First-principles data

| Crystal | Space group | Case | Theory | Remark | Quadrupole coupling constant CQ(²⁷Al) [MHz] | Electric field gradient asymmetry parameter | ∫(ρ↑ − ρ↓) dV over the atom's Voronoi cell [electrons] | Atomic s spin population ρs (PAW sphere) [electrons] | Integrated p spin density inside the atomic PAW sphere [electrons] | d-orbital spin population in the atom's PAW sphere [electrons] |
|---|---|---|---|---|---|---|---|---|---|---|
| α-aluminum oxide | R-3c, #167 | selenium substitutional on oxygen (Se_O), charge +1, spin 1/2, about C2 symmetry, nucleus: Al with 5 O at 1.75 to 2.11 Å and 1 Se at 2.18 Å, 2.18 Å from the atom with the most spin, mean of 2 alike | HSE06 | this charge is never the stable one | -12.9 | 0.50 | -0.002 | -0.002 | -0.003 | -0.001 |